First-principles data

Crystal & Space group & System & Theory & Remark & Result \\
\hline
3C-silicon carbide & F$\bar{4}$3m & substitutional iron on the silicon site, 3C polytype, charge -1, spin 5/2, about Td symmetry, nucleus: Si with 4 C at 1.88 to 1.89 Å, 4.35 Å from the atom with the most spin, mean of 6 alike & HSE06 hybrid DFT & - & site spin magnetisation (Voronoi-cell integration) 0.000 electrons \\
monoclinic HfO2 & P21/c & In on Hf's site next to interstitial Li, charge -1, spin 1/2, about C1 symmetry, nucleus: Hf with 7 O at 2.07 to 2.24 Å and 1 Li at 2.53 Å, with the most spin & DD-PBE0 on HSE06 geometries & this charge is never the stable one & site spin magnetisation (Voronoi-cell integration) 0.297 electrons \\
Ge (germanium) & - & substitutional copper dopant, at the measured lattice, charge -1, spin 1, about C3v symmetry, nucleus: Cu with 4 Ge at 2.31 to 2.35 Å, part of the defect and with the most spin & PBEsol on HSE06 geometries & the ground state is unsure; probably depends on the cell's size; sensitive to the k-mesh & site spin magnetisation (Voronoi-cell integration) 0.215 electrons \\
baddeleyite (zirconia) & - & substitutional tantalum on the zirconium site paired with substitutional hafnium on the zirconium site, charge 0, spin 1/2, about C1 symmetry, nucleus: Hf with 7 O at 2.05 to 2.26 Å, part of the defect, 3.45 Å from the atom with the most spin & PBEsol on HSE06 geometries & - & site spin magnetisation (Voronoi-cell integration) 0.001 electrons \\
anatase TiO2 & I41/amd & Cr on Ti's site, charge 0, spin 1, about C2v symmetry, nucleus: Cr with 6 O at 1.77 to 2.06 Å, part of the defect and with the most spin & DD-PBE0 on HSE06 geometries & - & site spin magnetisation (Voronoi-cell integration) 1.960 electrons \\
HfSiO4 & I41/amd & Al on Si's site next to Y on Hf's site, charge -1, spin 1/2, about Cs symmetry, nucleus: Y with 8 O at 2.17 to 2.40 Å, part of the defect, 2.28 Å from the atom with the most spin & PBEsol on HSE06 geometries & - & site spin magnetisation (Voronoi-cell integration) -0.004 electrons \\
GaP (gallium phosphide) & - & substitutional osmium on the gallium site, charge 0, spin 1/2, about C3v symmetry, nucleus: Os with 4 P at 2.27 to 2.30 Å, part of the defect and with the most spin & DD-PBE0 on HSE06 geometries & - & site spin magnetisation (Voronoi-cell integration) 0.432 electrons \\
beta-silicon nitride & - & substitutional mercury on the silicon site, charge 0, spin 1, about Cs symmetry, nucleus: Hg with 4 N at 2.04 to 2.16 Å, part of the defect, 2.16 Å from the atom with the most spin & r2SCAN on HSE06 geometries & - & site spin magnetisation (Voronoi-cell integration) 0.129 electrons \\
sinoite (disilicon dinitride oxide) & - & substitutional phosphorus on the silicon site paired with substitutional phosphorus on the silicon site, charge -1, spin 1/2, about C1 symmetry, nucleus: Si with 1 O at 1.63 Å and 3 N at 1.71 to 1.74 Å, 2.98 Å from the atom with the most spin & DD-PBE0 on HSE06 geometries & this charge is never the stable one & site spin magnetisation (Voronoi-cell integration) 0.013 electrons \\
MgO (magnesium oxide) & - & substitutional iron on the magnesium site, charge -1, spin 3/2, about D2h symmetry, nucleus: Fe with 6 O at 2.22 to 2.23 Å, part of the defect and with the most spin & HSE06 hybrid DFT & - & site spin magnetisation (Voronoi-cell integration) 2.855 electrons; s-orbital spin population in the atom's PAW sphere 0.009 electrons; integrated p spin density inside the atomic PAW sphere 0.009 electrons; d-orbital spin population in the atom's PAW sphere 2.809 electrons \\
hexagonal lanthanum oxide & P$\bar{3}$m1 & substitutional fluorine on the oxygen site paired with substitutional aluminum on the lanthanum site, charge 0, spin 1/2, on the O site with 6 La at a mean 2.73 Å, about C1 symmetry, nucleus: La with 7 O at 2.33 to 2.74 Å, 6.68 Å from the atom with the most spin & PBEsol on HSE06 geometries & the cell is far too small for this state & site spin magnetisation (Voronoi-cell integration) 0.007 electrons \\
corundum (alumina) & - & substitutional gallium on the aluminum site paired with substitutional carbon on the aluminum site, charge +3, spin 1, about C1 symmetry, nucleus: O with 4 Al at 1.87 to 2.07 Å, 2.44 Å from the atom with the most spin & r2SCAN on HSE06 geometries & - & site spin magnetisation (Voronoi-cell integration) 0.184 electrons \\
AlN (aluminum nitride) & - & vacant aluminum site paired with substitutional silicon on the aluminum site, charge -1, spin 1/2, about C1 symmetry, nucleus: Si with 4 N at 1.68 to 1.81 Å, part of the defect, 5.02 Å from the atom with the most spin & r2SCAN on HSE06 geometries & - & site spin magnetisation (Voronoi-cell integration) 0.000 electrons \\
HfZrO$_4$ (HZO) & Pc & substitutional tungsten on the hafnium site paired with substitutional magnesium on the hafnium site, polar orthorhombic phase, Hf and Zr in alternate (001) planes, charge -1, spin 1/2, about C1 symmetry, nucleus: O with 1 W at 1.92 Å and 2 Zr at 2.11 to 2.19 Å, 1.92 Å from the atom with the most spin & r2SCAN on HSE06 geometries & - & site spin magnetisation (Voronoi-cell integration) 0.020 electrons \\
rutile SnO2 & P42/mnm & Ir on Sn's site, charge +2, spin 1/2, about D2h symmetry, nucleus: Ir with 6 O at 1.87 to 1.95 Å, part of the defect and with the most spin & PBEsol on HSE06 geometries & - & site spin magnetisation (Voronoi-cell integration) 0.474 electrons \\
zircon (ZrSiO$_4$) & - & vacant oxygen site paired with substitutional phosphorus on the silicon site, charge 0, spin 1/2, about Cs symmetry, nucleus: P with 3 O at 1.60 to 1.63 Å, part of the defect, 3.08 Å from the atom with the most spin & HSE06 hybrid DFT & - & site spin magnetisation (Voronoi-cell integration) 0.101 electrons; s-orbital spin population in the atom's PAW sphere 0.041 electrons; integrated p spin density inside the atomic PAW sphere 0.013 electrons; d-orbital spin population in the atom's PAW sphere 0.009 electrons \\
cubic Y2O3 & Ia-3 & interstitial H next to interstitial O, charge 0, spin 1/2, about C1 symmetry, nucleus: Y with 7 O at 2.25 to 2.38 Å, 2.26 Å from the atom with the most spin & DD-PBE0 on HSE06 geometries & this charge is never the stable one & site spin magnetisation (Voronoi-cell integration) -0.009 electrons \\
Si (silicon) & - & rhenium interstitial, charge 0, spin 1/2, about D2 symmetry, nucleus: Si with 4 Si at 2.35 to 2.39 Å and 1 Re at 2.72 Å, 2.72 Å from the atom with the most spin, mean of 2 alike, the higher in axial coupling's size of 2 such & DD-PBE0 on HSE06 geometries & - & site spin magnetisation (Voronoi-cell integration) 0.012 electrons \\
zinc-blende boron nitride & - & substitutional vanadium on the boron site, charge +1, spin 1/2, about D2d symmetry, nucleus: V with 4 N at 1.79 Å, part of the defect and with the most spin & r2SCAN on HSE06 geometries & - & site spin magnetisation (Voronoi-cell integration) 0.923 electrons \\
zinc-blende SiGe & - & substitutional nickel on the silicon site, an ordered alloy, charge -2, spin 1, about C3v symmetry, nucleus: Si with 4 Ge at 2.40 Å, 7.84 Å from the atom with the most spin, mean of 6 alike & PBEsol on HSE06 geometries & not a gapped ground state in this method & site spin magnetisation (Voronoi-cell integration) 0.010 electrons \\